At the rev-vdW-DF2 level, N2H4 adsorbed on Mo(110), with half a layer of O in threefold hollows (2×1) (coverage 0.89 per nm², intact) shows a shortest bond from adsorbate N to surface Mo of 2.30 angstrom.